Calculations on Nb2W2Ge3Si5 [P4mm] with PBEsol yield a room-temperature resistivity of 16.8 μΩ cm.
With r2SCAN, we obtain for Cd3Nb [Pm-3m] (using the NbIr3 cell parameters) a room-temperature resistivity of 5.5 μΩ cm.